Simulation summary

crystal; case; theory; result
gas-phase protolytic ligand exchange between RhF6 and CH3C(O)OH forming Rh(CH3C(O)O)F5 and HF; -; ωB97X-D3(BJ); "length of the newly formed Rh–O bond in the first product 2.03 angstrom; MBO of the newly formed Rh–O bond in product 1 0.54; Hirshfeld partial charge on the Rh atom of the first product 0.89 e; H–F internuclear separation for the new bond in the second-listed product 0.93 angstrom; MBO(H–F) for the new bond in the second product 0.97"
intermediate of the gas-phase silylation Rh(acac)(cod) + SiHCl3 → Rh(SiCl3)(cod) + Hacac; "singlet, whose only reacting bonds are the old Rh-O and the new Rh-Si; Hacac: acetylacetone (enol), acac: acetylacetonate, cod: 1,5-cyclooctadiene"; ωB97X-D3(BJ); "rhodium–oxygen distance for the bond that the reaction cleaves 2.03 angstrom; rhodium-oxygen bond order from Mayer analysis for the bond that the reaction breaks 0.76; hydrogen–silicon distance for the bond that the reaction cleaves 2.28 angstrom; hydrogen-silicon bond order from Mayer analysis for the bond that the reaction breaks 0.14; Rh-Si bond distance (bond that forms during the reaction) 2.29 angstrom; Mayer bond order of the Rh–Si bond formed in the reaction 0.97"
gas-phase oxygen transfer Rh(acac)(cod) + N2O → RhO(acac)(cod) + N2; acac: acetylacetonate, cod: 1,5-cyclooctadiene; ωB97X-D3(BJ); "length of the newly formed Rh–O bond in the first product 1.72 angstrom; MBO of the newly formed Rh–O bond in product 1 1.67; Hirshfeld partial charge on the Rh atom of the first product 0.45 e"